compound & space group & case & functional & work function Φ [eV] \\
\hline
cubic TiGa$_3$(111) surface & Pm-3m & film thickness 11.4 Å & DFT (LDA) & 4.35 \\